Calculated properties

When the Ti$_2$V$_2$W$_3$(10-11) surface (space group R-3m) (slab thickness = 7.5 Å) is calculated with PBEsol, the density of states within about 0.2 eV of the Fermi energy is 1.321 states/eV per atom, the spin polarization near the Fermi level is 0.45 % and the maximum site-projected spin moment is 1.110 Bohr magnetons.
We ran r2SCAN+SOC on the TiTaNb$_2$C$_3$(11-20) surface (space group R3m) (slab thickness = 6.2 Å) and found that its density of states within about 0.2 eV of the Fermi energy is 0.627 states/eV per atom.
We ran PBEsol on a (010) film of Y3FeAg (about 8 Å thick (on the ordered crystal's own axes)) and found that its density of states within about 0.2 eV of the Fermi energy is 1.030 states/eV per atom.
When the Ru$_5$Ni(10-10) surface (space group R32) (slab thickness = 4.0 Å) is calculated with r2SCAN, the density of states within about 0.2 eV of the Fermi energy is 1.381 states/eV per atom.
We ran r2SCAN on the (110) surface of FePd4 (space group I4/m) (4.3 Å film) and found that its density of states within about 0.2 eV of the Fermi energy is 0.995 states/eV per atom, its spin polarization near the Fermi level is -62.70 % and its maximum site-projected spin moment is 3.537 Bohr magnetons.
When the SnTe$_2$(11-20) surface (space group P-3m1) (slab thickness = 10.7 Å) is calculated with HSE06, the density of states within about 0.2 eV of the Fermi energy is 0.488 states/eV per atom.
When the LaAg$_2$Sn$_2$(100) surface (space group I4/mmm) (slab thickness = 6.8 Å) is calculated with PBEsol (remark: doubtful), the density of states within about 0.2 eV of the Fermi energy is 0.591 states/eV per atom.
We ran BEEF-vdW on a (100) film of Mo2RuNi (about 8 Å thick ({110} on the underlying tetragonal axes)) and found that its density of states within about 0.2 eV of the Fermi energy is 0.916 states/eV per atom.
When the (10-10) surface of CaLa2Te3 (space group P-3m1) (11.7 Å film) is calculated with r2SCAN, the density of states within about 0.2 eV of the Fermi energy is 0.787 states/eV per atom.
When the MoSi$_2$(001) surface (space group Pnma) (slab thickness = 12.5 Å) is calculated with HSE06, the density of states within about 0.2 eV of the Fermi energy is 0.136 states/eV per atom.
When the (11-20) surface of Ba3Au (space group R-3m) (9.2 Å film) is calculated with MVS, the density of states within about 0.2 eV of the Fermi energy is 1.414 states/eV per atom.
We ran LDA on Mn$_3$Pd$_7$ (space group C2/m) (remark: not the ground state) and found that its density of states within about 0.2 eV of the Fermi energy is 0.752 states/eV per atom, its spin polarization near the Fermi level is 14.30 % and its maximum site-projected spin moment is 3.978 Bohr magnetons.
When the RuO$_2$(100) surface (space group C2/m) (slab thickness = 20.7 Å) is calculated with r2SCAN, the density of states within about 0.2 eV of the Fermi energy is 0.546 states/eV per atom.
We ran MS-B86bl on Ca$_3$Mg$_4$Sc (space group P4/mmm) and found that its density of states within about 0.2 eV of the Fermi energy is 0.854 states/eV per atom.
When the BaPdZnSb$_2$(110) surface (space group P4/nmm) (slab thickness = 4.8 Å) is calculated with vdW-DF2 (remark: doubtful), the density of states within about 0.2 eV of the Fermi energy is 0.654 states/eV per atom.
We ran OFR2 on SrAu$_2$Ge$_2$ (space group P4/nmm) and found that its density of states within about 0.2 eV of the Fermi energy is 0.418 states/eV per atom.
When the CaCo$_2$Si$_2$N(100) surface (space group I4/mmm) (slab thickness = 3.7 Å) is calculated with r2SCAN+rVV10, the density of states within about 0.2 eV of the Fermi energy is 0.487 states/eV per atom and the maximum site-projected spin moment is 1.244 Bohr magnetons.
When Nb$_3$PdS$_6$ (space group R-3) is calculated with r2SCAN, the density of states within about 0.2 eV of the Fermi energy is 0.705 states/eV per atom.
When V$_3$Co$_7$ (space group C2/m) is calculated with HSE06, the density of states within about 0.2 eV of the Fermi energy is 0.339 states/eV per atom.
We ran HSE06 on the TiVW(100) surface (space group P4/nmm) (slab thickness = 9.3 Å) and found that its density of states within about 0.2 eV of the Fermi energy is 0.742 states/eV per atom.
When the IrNi$_5$(10-10) surface (space group P-62m) (slab thickness = 15.0 Å) is calculated with LDA, the density of states within about 0.2 eV of the Fermi energy is 1.743 states/eV per atom, the spin polarization near the Fermi level is -43.23 % and the maximum site-projected spin moment is 0.725 Bohr magnetons.
We ran HISS on Ti$_2$IrGe$_2$ (space group C2/m) and found that its density of states within about 0.2 eV of the Fermi energy is 0.365 states/eV per atom.
When the La$_2$I$_5$(001) surface (space group P2$_1$/m) (slab thickness = 14.7 Å) is calculated with r2SCAN, the density of states within about 0.2 eV of the Fermi energy is 0.617 states/eV per atom.
When the NbRuNiAl(110) surface (space group F-43m) (slab thickness = 6.4 Å) is calculated with HSE06, the density of states within about 0.2 eV of the Fermi energy is 0.415 states/eV per atom.
We ran rMS-RPBEl on Hf$_2$TaSi$_2$ (space group P4/mbm) and found that its density of states within about 0.2 eV of the Fermi energy is 0.366 states/eV per atom.
We ran PBEsol on the BaRuP(101) surface (space group P4/nmm) (slab thickness = 14.9 Å) and found that its density of states within about 0.2 eV of the Fermi energy is 0.685 states/eV per atom.
When a (101)-cut slab of Lu$_2$BiO$_2$ (about 7 Å thick, orientation given in the ordered crystal's axes, with lanthanum in place of the outermost lutetium) is calculated with r2SCAN, the density of states within about 0.2 eV of the Fermi energy is 0.232 states/eV per atom.
We ran HSE06 on tetragonal Ir₂TbGe₂ (space group P4/nmm) and found that its density of states within about 0.2 eV of the Fermi energy is 0.386 states/eV per atom, its spin polarization near the Fermi level is 1.66 % and its maximum site-projected spin moment is 6.080 Bohr magnetons.
When a 2D sheet of TiV$_2$Se$_6$ (space group C2/m) (layer count 1) is calculated with r2SCAN+D3(BJ), the density of states within about 0.2 eV of the Fermi energy is 0.290 states/eV per atom, the spin polarization near the Fermi level is 65.87 % and the maximum site-projected spin moment is 1.350 Bohr magnetons.
When the (110) surface of YbIr (space group Pm-3m) (6.9 Å film) is calculated with PBEsol (remark: doubtful), the density of states within about 0.2 eV of the Fermi energy is 4.205 states/eV per atom.
When Ni$_2$GaGe$_2$ (space group Pmmn) is calculated with HSE06, the density of states within about 0.2 eV of the Fermi energy is 0.226 states/eV per atom.
We ran LDA on TaCoNi (space group I4mm) and found that its density of states within about 0.2 eV of the Fermi energy is 0.935 states/eV per atom, its Fermi-surface average of v$_F$ is 2.222 10⁵ m/s, its maximum site-projected spin moment is 0.109 Bohr magnetons and its spin polarization near the Fermi level is -10.25 %.